Simulation summary

dried amorphous SiO2 surface exposing strained silicon atoms and bearing 1.4 free OH groups per square nanometer, band of the bend of OH bonded to Si (mixed with the Si-O stretch of OH bonded to Si; the lower in wavenumber of 2 such; one mode per cell), 1.5 nm² supercell by r2SCAN+rVV10 (remark: one small patch, and a learned potential made the glass) -> relative contribution of the named vibration to the band 73 %